Computed values

hybrid DFT (HSE06) run on Pb3GeSn2 (P3m1) finished: density of states within about 0.2 eV of the Fermi energy = 0.144 states/eV per atom
DFT (PBEsol) run on MnP-type iridium monosilicide (No. 62) (remark: doubtful: the average over energy may be far from the value at the Fermi level itself, and can even change the other way) finished: density of states within about 0.2 eV of the Fermi energy = 0.435 states/eV per atom
DFT-LDA run on Hf2AlN3 (Immm), on the lattice of Hf2ZrN3 finished: density of states within about 0.2 eV of the Fermi energy = 0.280 states/eV per atom
HSE12s+SOC run on CuLi (Pm-3m) finished: density of states within about 0.2 eV of the Fermi energy = 0.258 states/eV per atom
DFT (r2SCAN) run on Cu2CdVS2Se2 (Fmm2), on the lattice of Cu2CdSnS2Se2 finished: density of states within about 0.2 eV of the Fermi energy = 0.413 states/eV per atom, spin polarization near the Fermi level = 96.08 %, largest on-site spin moment = 1.424 Bohr magnetons
optB86b-vdW run on CdY2Ag (P4/mmm), +2.4% biaxial strain in the (001) plane, other dimensions held finished: density of states within about 0.2 eV of the Fermi energy = 0.983 states/eV per atom, Fermi velocity averaged over the Fermi surface = 2.879 10⁵ m/s, strain energy = 11.95 meV per atom, average in-plane normal stress (+ tensile, − compressive) = 3.256 GPa
HISS+SOC run on WPt2Cu (No. 123), -1.5% biaxial strain parallel to (100) finished: density of states within about 0.2 eV of the Fermi energy = 0.274 states/eV per atom, Fermi velocity averaged over the Fermi surface = 7.361 10⁵ m/s, strain energy = 10.17 meV per atom, average in-plane normal stress (+ tensile, − compressive) = -7.863 GPa
DFT (r2SCAN) run on WMoRu4Rh2 (No. 38) finished: density of states within about 0.2 eV of the Fermi energy = 0.607 states/eV per atom
hybrid DFT (HSE06) run on BaY2Si6 (No. 166) (remark: doubtful) finished: density of states within about 0.2 eV of the Fermi energy = 0.456 states/eV per atom
hybrid DFT (HSE06) run on MoSi2-type Au2Al finished: density of states within about 0.2 eV of the Fermi energy = 0.197 states/eV per atom, Fermi velocity averaged over the Fermi surface = 13.36 10⁵ m/s
revTPSS run on GaAl2BSb4 (No. 156) finished: density of states within about 0.2 eV of the Fermi energy = 0.043 states/eV per atom
DFT (r2SCAN) run on Hf3CN2 (No. 189), at the lattice parameters of Nb3CN2 finished: density of states within about 0.2 eV of the Fermi energy = 0.589 states/eV per atom, direction-averaged ω_p = 4.979 eV, ab-plane unscreened plasma frequency = 4.447 eV, Drude plasma frequency for light polarized along c = 5.900 eV, ρ_0λ averaged over transport directions = 9.029 10⁻¹⁶ Ω m², basal-plane ρλ = 12.11 10⁻¹⁶ Ω m²